Formula, Space group, Functional, Result
HfOsIrGa, F-43m, r2SCAN+rVV10, density 17.10 g/cm³; cohesive energy 7.15 eV/atom
Ni3Cr4NbO12, "P1, no. 1", r2SCAN+U, energy of formation -2.07 eV/atom